First-principles data

Task: estimate the r²SCAN+rVV10//rev-vdW-DF2 result for the reaction AlCl* → Al* + Cl* on the Al/Rh-terminated RhAl(110) surface (remark: the same calculation in rev-vdW-DF2 missed its lab check).
Answer: activation barrier relative to the adsorbed reactant 1.05 eV and apparent activation barrier, referenced to the gas-phase reactant -2.51 eV